crystal & system & theory & remark & ideal coercive field from the steepest point of the switching energy profile, forward [MV/cm] & intrinsic coercive field for backward switching, from the steepest slope of the energy path [MV/cm] \\
\hline
calcium- and zirconium-codoped wurtzite AlN, with 25% and 25% of cation sites occupied, respectively & stress-free, one quasi-random Al24Ca12Zr12N48 cell, uniform polarization reversal through the layered hexagonal structure & r²SCAN+rVV10 & this method missed its lab check; real films switch at far lower fields & 13.0 & 12.9 \\
polar Pca2₁ orthorhombic ZrO$_2$ & (111) film at 0% biaxial strain, uniform polarization reversal through the tetragonal structure & DFT-LDA & the same calculation in r2SCAN+rVV10 missed its lab check; real films switch at far lower fields & 11.2 & 11.2 \\